Simulation summary

r²SCAN+rVV10 predicts that CsCl-type CsBr [Pm-3m] has a ρ_calc of 4.57 g/cc and a cohesive energy per atom of 3.19 eV/atom. When it is measured, the density is 4.43 g/cm³ (initial density of shock specimen) and the cohesive energy is 591 kJ/mol (heats of formation).

DFT-r2SCAN predicts that the Pt-Cu-Be compound PtCuBe2 [#123] has an Allen-Dynes logarithmic average frequency ω_ln calculated with the r2SCAN functional of 15.1 meV, a clean-limit London penetration depth (r2SCAN) of 32 nm, a ξ_0 (clean limit, r2SCAN) of 292 nm, a Fermi-surface variation of the superconducting energy gap Δ calculated with r2SCAN of 55 % and an electron–phonon coupling constant times mean square phonon energy in r2SCAN of 419 meV².

DFT-HSE06 predicts that TiCs4GeO6 [#36] has a calculated band gap of 5.38 eV.

DFT-r2SCAN predicts that HfClF3 [P21/m] has an ε_∞ of 2.75.

DFT-HSE06 gives K2MgH4 [I4/mmm] a calculated band gap of 4.51 eV.

DFT-r2SCAN predicts that SrNiCd2 [Cmcm] has an E_form of -0.19 eV/atom.

G0W0 with spin-orbit coupling predicts that anti-Ruddlesden-Popper Ba4Sb2O has a calculated band gap of 1.33 eV.

DFT-PBEsol predicts that ZrRuSi [P-62m] has a net magnetic moment μ of 0.00 Bohr magnetons per atom.

DFT-r2SCAN predicts that zinc aluminum arsenide (ZnAl2As4) [#4] has a calculated band gap of 1.44 eV.

DFT-r2SCAN predicts that uranium nickel boride (UNi2B2) [#139] has a largest atom-resolved magnetic moment of 2.11 Bohr magnetons, a magnetization of 0.00 T, an abs(P(E_F)) of 0.0 % and an energy of the lowest non-ferromagnetic order relative to the ferromagnetic state of -4.7 meV per magnetic atom.

DFT-PBEsol gives AuBaLiSbAs [#129] a ρ_el-ph (T = 300 K, lowest-resistivity direction) of 21.80 μΩ·cm, an electrical resistivity anisotropy ratio (max/min) of 16.72, a phonon-limited electrical resistivity at 77 K from the Ziman formula of 6.70 μΩ·cm, a temperature coefficient of the phonon-limited resistivity at 300 K of 0.35 % per K, a Drude scattering time τ at 300 K of 10.2 fs and a DFT-PBEsol intraband plasma frequency of 3.90 eV.

vdW-DF-cx gives lead tantalum sulfide (Pb2TaS2) [#166] a net magnetic moment μ of 0.00 Bohr magnetons per atom.

DFT-r2SCAN predicts that A15 Mo3Ge [Pm-3n] has a ρ_calc of 9.96 g/cc, an energy above the convex hull of competing phases of -85 meV per atom, a cohesive energy per atom of 5.35 eV/atom and an electronic density of states at the Fermi level N(E_F) of 0.46 per eV per atom. Experimentally, Mo3Ge (Pm-3n) has a density of 9.7 g/cm³ (cubic).

DFT (LDA) gives lithium thorium copper phosphide (LiThCuP2) [#156] a cell volume per atom of 17.8 A^3/atom.

DFT-r2SCAN gives cesium barium iodide (Cs4BaI6) [#139] an ε_∞ of 3.35.

DFT-r2SCAN gives the Sc-Cu-Be compound Sc2CuBe3 [#166] a cell volume per atom of 13.3 A^3/atom.

DFT-r2SCAN predicts that CsRb2LuF6 [P21] has an E_form of -3.55 eV/atom.

DFT-HSE06 predicts that lithium magnesium zinc phosphide (LiMgZn3P3) [#8] has a calculated min. direct gap of 2.11 eV.

r²SCAN+rVV10 gives CsSiTe3 [#9] a cell volume per atom of 38.1 A^3/atom.

DFT-HSE06 predicts that TlAsO3 [#148] has a calculated min. direct gap of 4.24 eV, a ρ_calc of 5.95 g/cc and an energy above the convex hull of competing phases of -40 meV per atom.

DFT-r2SCAN predicts that B2 BeCu has an E_form of -0.11 eV/atom.

r²SCAN+rVV10 gives tetragonal lithium metaborate an E_form of -2.60 eV/atom. When LiBO2 (P21/c) is measured, the formation enthalpy is -1019.2 kJ/mol (298.15 K).

r²SCAN+D4 predicts that gallium(II) sulfide [#12] has a ρ_calc of 3.90 g/cc. Experimentally, GaS (hexagonal (lamellar), P63/mmc) has a density of 3.86 g/cm³.

DFT-r2SCAN gives barium vanadium oxide (Ba10V6O25) [#174] a net magnetic moment μ of 0.00 Bohr magnetons per atom.